Calculated properties

| Formula | Symmetry | System | Method | Result |
|---|---|---|---|---|
| Na2ScSbSe4 | P2/m, No. 10 | - | PBEsol | calculated band gap 1.19 eV |
| LiHAlPO5 | P-1 | neutral Li-on-Al antisite (site 1 of 2), 36-atom cell | HSE06 | calculated widest gap near the Fermi level 7.024 eV; calculated gap between filled and empty levels 0.205 eV; net spin moment of the cell 2 μB; largest spin moment on one atom 0.346 μB |
| Ir4MgCd2Si | Amm2, No. 38 | - | PBEsol | volume 14.9 Å³ per atom |
| (110) CaPb surface | P4/mmm, No. 123 | 5.0 Å thick film | HSE06 | work function 2.67 eV |